Task: estimate the r²SCAN on r²SCAN+rVV10 geometries result for intact adsorbed Zr(NMe2)4 on clean (0001)-oriented α-Al2O3 surface (coverage 0.73 per nm²).
Answer: ΔE_vac (adsorbate-covered minus adsorbate-free surface) -0.69 eV

Q: What does r²SCAN on r²SCAN+rVV10 geometries give for reacted Si2Cl6 (split into Cl5Si2 (on O) and Cl (on Si)) on dried a-SiO2 with strained, exposed Si atoms and 1.4 free OH groups per nm² (coverage 0.69 per nm²) (remark: one small patch, and a learned potential made the glass; the surface is metastable, as it has a lower form; other products may be lower)?
A: The ΔE_vac (adsorbate-covered minus adsorbate-free surface) is 0.07 eV.

Task: estimate the r²SCAN on r²SCAN+rVV10 geometries result for intact adsorbed MoO2Cl2 on pristine (-111) facet of m-ZrO2 (coverage 0.75 per nm²) (remark: at best metastable, as a reacted form is lower).
Answer: ΔE_vac (adsorbate-covered minus adsorbate-free surface) 0.82 eV

Q: What does r²SCAN on r²SCAN+rVV10 geometries give for intact adsorbed HNMe2 on non-crystalline InGaZnO4 carrying 6.9 OH per nm² of surface (coverage 0.86 per nm²) (remark: one small patch, and a learned potential made the glass; the surface is metastable, as it has a lower form)?
A: The ΔE_vac (adsorbate-covered minus adsorbate-free surface) is -0.57 eV.

Task: estimate the r²SCAN on r²SCAN+rVV10 geometries result for intact adsorbed SiCl2 on β-Si3N4(0001) surface with 6.0 NH2 and 6.0 NH groups per nm² (coverage 0.67 per nm²) (remark: at best metastable, as a reacted form is lower).
Answer: ΔE_vac (adsorbate-covered minus adsorbate-free surface) 1.27 eV

Task: estimate the r²SCAN on r²SCAN+rVV10 geometries result for intact adsorbed HCOOH on pristine AlN (10-10) facet (coverage 1.08 per nm²) (remark: at best metastable, as a reacted form is lower).
Answer: ΔE_vac (adsorbate-covered minus adsorbate-free surface) 0.82 eV

Q: What does r²SCAN on r²SCAN+rVV10 geometries give for intact adsorbed SiF4 on hydroxylated monoclinic HfO2(-111), with 2.3 terminal OH and 2.3 bridging OH per nm² (coverage 0.76 per nm²)?
A: The ΔE_vac (adsorbate-covered minus adsorbate-free surface) is 0.48 eV.

Q: What does r²SCAN on r²SCAN+rVV10 geometries give for the adsorbed product of the step O-H* + MgCp2 → O-Mg(C5H5)* + CpH on OH-terminated MgO(111) with a bridging OH density of 13.1 nm⁻² (coverage 1.09 per nm²) (remark: the product may have lower forms)?
A: The ΔE_vac (adsorbate-covered minus adsorbate-free surface) is 1.74 eV.

Task: estimate the r²SCAN on r²SCAN+rVV10 geometries result for the adsorbed product of the step Si-H* + MoO2Cl2 → Si-MoO2Cl* + HCl on Si(111), with one H on each top Si atom (coverage 0.87 per nm²) (remark: the product may have lower forms).
Answer: ΔE_vac (adsorbate-covered minus adsorbate-free surface) 0.40 eV

Q: What does r²SCAN on r²SCAN+rVV10 geometries give for reacted MoO2Cl2 (split into ClMoO2 (on F, O and Zn) and Cl (on Zn)) on fluorinated wurtzite ZnO(10-10), with 11.9 F per nm² (coverage 0.75 per nm²) (remark: the surface is metastable, as it has a lower form; other products may be lower)?
A: The ΔE_vac (adsorbate-covered minus adsorbate-free surface) is -0.28 eV.

Q: What does r²SCAN on r²SCAN+rVV10 geometries give for reacted CF3COOH (turned into C2H2F3O2 (with H from the slab, on Si)) on Si0.5Ge0.5(100)-(2×1):H with one H per dimer atom (coverage 0.82 per nm²) (remark: one random arrangement of the alloy; other products may be lower)?
A: The ΔE_vac (adsorbate-covered minus adsorbate-free surface) is 0.32 eV.

Q: What does r²SCAN on r²SCAN+rVV10 geometries give for intact adsorbed EtSH on pristine InP (110) facet (coverage 0.68 per nm²)?
A: The ΔE_vac (adsorbate-covered minus adsorbate-free surface) is -0.47 eV.

Task: estimate the r²SCAN on r²SCAN+rVV10 geometries result for the adsorbed product of the step O-H* + Hf(NMe2)4 → O-Hf(NMe2)3* + HNMe2 on (2×1)-reconstructed Ge(100) surface with one Ge–OH and one Ge–H per dimer, all Ge–OH on the same side of the row (coverage 0.78 per nm²) (remark: the product may have lower forms).
Answer: ΔE_vac (adsorbate-covered minus adsorbate-free surface) -0.40 eV